First-principles data

We ran OFR2 on TaPt₃ in No. 59 (on the lattice of TaAu3) and found that its calculated band-gap energy is 0.0 eV.
When Na2FeC5N6H4O3 in Pnnm is calculated with DFT (LDA) (remark: doubtful), the hole effective mass mh* harmonically averaged over directions is 5.309 m0.
When MgLa₂SiS₆ in No. 148 is calculated with hybrid DFT (HSE06), the enthalpy of formation is -1.6 eV atom⁻¹.
We ran PET-OMat-S (machine-learned potential) on V₄W₃ in No. 139 and found that its incompressibility is 220 GPa.
We ran PBEsol+DMFT on Sc₂MnNi₂ in No. 71 (remark: not the ground state) and found that its calculated band-gap energy is 0.0 eV.
When NaCuHgSiS₄ in No. 82 is calculated with mBEEF, the hole effective mass mh* harmonically averaged over directions is 2.038 m0.
We ran hybrid DFT (HSE06) on W₂Ru₃Ni in No. 8 (-2.4% biaxial strain in the (100) plane) and found that its density of states within about 0.2 eV of the Fermi energy is 0.704 states/eV per atom, its strain energy Es is 14.27 meV per atom and its ⟨σ∥⟩ (tension positive) is -6.708 GPa.
We ran DFT (r2SCAN) on NaLiPb2S3 in Cm and found that its polycrystalline shear wave velocity is 1.766 km s⁻¹ and its Debye temperature from elastic constants is 196.4 K.
We ran PET-OMat-S (machine-learned potential) on FePtNi14 in Amm2 and found that its volume per atom is 11 Å3/atom.
When V₄Cr in No. 166 (-1% uniaxial strain along [0001]) is calculated with DFT (LDA), the calculated band-gap energy is 0.0 eV.
When TiSCl in No. 12 is calculated with DFT (LDA), the calculated band-gap energy is 0.0 eV.
We ran DFT (r2SCAN) on VP₄ in No. 15 (+1.5% biaxial strain in the (100) plane) and found that its first-shell V bond distance (max.) is 2.441 Å and its (100) out-of-plane strain is -0.696 %.